| Crystal | Space group | Case | Functional | Remark | Result |
|---|---|---|---|---|---|
| C4H4N8O2 | P21/c | at 3 GPa | PET-OMAD-S+D3(BJ) (machine-learned potential) | - | lowest ω$_{opt}$(Γ) (< 0 if imaginary) 64.43 cm^-1 |
| tetragonal NbMo$_8$ | I4/mmm, tetragonal | - | DFT-PBEsol | - | lowest ω$_{opt}$(Γ) (< 0 if imaginary) 145.5 cm^-1 |
| trigonal CaH$_2$Te$_2$ | P$\bar{3}$m1, trigonal | - | DFT (LDA) | - | lowest ω$_{opt}$(Γ) (< 0 if imaginary) -45.08 cm^-1 |
| KScTe2 | R-3m | - | DFT-PBEsol | - | lowest ω$_{opt}$(Γ) (< 0 if imaginary) 92.75 cm^-1 |
| trigonal ordered SrCd$_{0.5}$Zn$_{0.5}$OTe | P3m1, trigonal | - | HSEsol | - | lowest ω$_{opt}$(Γ) (< 0 if imaginary) 41.04 cm^-1 |
| Zr3Ni2Cu | P4/mmm | - | SevenNet-0 (machine-learned potential) | - | lowest ω$_{opt}$(Γ) (< 0 if imaginary) 64.07 cm^-1 |
| tetragonal Mg$_2$AgAlSe$_4$ | I$\bar{4}$2m, tetragonal | - | DFT-r2SCAN | - | lowest ω$_{opt}$(Γ) (< 0 if imaginary) 45.57 cm^-1 |
| triclinic BaSc$_2$Se$_4$O$_{12}$ | P$\bar{1}$, triclinic | - | MACE-MPA-0 (machine-learned potential) | - | lowest ω$_{opt}$(Γ) (< 0 if imaginary) 40.49 cm^-1 |
| hexagonal CsNbCl$_3$ | P6$_3$/mmc, hexagonal | - | MACE-MPA-0 (machine-learned potential) | doubtful: it relaxed to a cell whose proportions differ from the given one's by over 8% | lowest ω$_{opt}$(Γ) (< 0 if imaginary) -150.0 cm^-1 |
| orthorhombic InAl$_2$Sb$_3$ | Imm2, orthorhombic | +0.75% shear, axes [010] and [100] | MACE-MPA-0 (machine-learned potential) | - | lowest ω$_{opt}$(Γ) (< 0 if imaginary) 52.05 cm^-1 |
| monoclinic NbZrW$_2$C$_4$ | P2/m, monoclinic | - | PET-OMAD-S (machine-learned potential) | - | lowest ω$_{opt}$(Γ) (< 0 if imaginary) -116.4 cm^-1 |
| RbAlS2 | Ama2 | - | DFT-PBEsol | - | lowest ω$_{opt}$(Γ) (< 0 if imaginary) 29.03 cm^-1; lowest photon energy hν with α ≥ 10 μm⁻¹ 4.375 eV; power reflection coefficient at 589 nm 11.72 %; refractive index at 589 nm 2.041; k at 589 nm 0.000; refractive index at 193 nm 2.476 |
| rhombohedral RbFeF$_6$ | R$\bar{3}$m, rhombohedral | - | DFT-PBEsol | - | lowest ω$_{opt}$(Γ) (< 0 if imaginary) 23.22 cm^-1 |
| hexagonal SrAu$_3$Ni$_2$ | P6/mmm, hexagonal | - | SevenNet-0 (machine-learned potential) | - | lowest ω$_{opt}$(Γ) (< 0 if imaginary) 36.08 cm^-1 |
| tetragonal Ti$_8$NiZn$_3$ | P4/mmm, tetragonal | - | DFT-PBEsol | - | lowest ω$_{opt}$(Γ) (< 0 if imaginary) 62.42 cm^-1 |
| Hf3VC3N | R3m | - | DFT-PBEsol | - | lowest ω$_{opt}$(Γ) (< 0 if imaginary) 93.14 cm^-1 |
| tetragonal NbTaGe | P4/nmm, tetragonal | - | PET-OMat-S (machine-learned potential) | - | lowest ω$_{opt}$(Γ) (< 0 if imaginary) 74.85 cm^-1 |
| Cs2MgGe | Cmcm | - | MACE-MPA-0 (machine-learned potential) | - | lowest ω$_{opt}$(Γ) (< 0 if imaginary) 37.50 cm^-1 |
| rhombohedral TiGaF$_6$ | R$\bar{3}$, rhombohedral | - | DFT-r2SCAN | - | lowest ω$_{opt}$(Γ) (< 0 if imaginary) -724.5 cm^-1 |
| tetragonal V$_5$MnNi$_4$ | P4/mmm, tetragonal | - | MACE-MPA-0 (machine-learned potential) | - | lowest ω$_{opt}$(Γ) (< 0 if imaginary) 28.82 cm^-1 |
| trigonal Cs$_2$SO$_3$ | P$\bar{3}$m1, trigonal | - | PET-OMAD-S (machine-learned potential) | - | lowest ω$_{opt}$(Γ) (< 0 if imaginary) 28.68 cm^-1 |
| orthorhombic CoAg$_2$Al$_2$ | Imm2, orthorhombic | - | PET-OMat-S (machine-learned potential) | - | lowest ω$_{opt}$(Γ) (< 0 if imaginary) 95.08 cm^-1 |
| Sc2Fe9Ga | P4/mmm | - | PET-OMat-S (machine-learned potential) | - | lowest ω$_{opt}$(Γ) (< 0 if imaginary) 54.75 cm^-1 |
| orthorhombic Mg$_4$Co | Ibam, orthorhombic | - | EAM (force field) | doubtful: it relaxed to a cell whose proportions differ from the given one's by over 8% | lowest ω$_{opt}$(Γ) (< 0 if imaginary) 31.91 cm^-1 |